Simulation summary

We ran r2SCAN on CrIr3 (space group No. 221) and found that its total magnetic moment per atom is 0.33 μB per atom.
We ran HSE06 on MgAl2GeN4 (space group No. 31) and found that its computed E_g^dir is 4.85 eV and its computed band gap including spin-orbit coupling is 4.85 eV.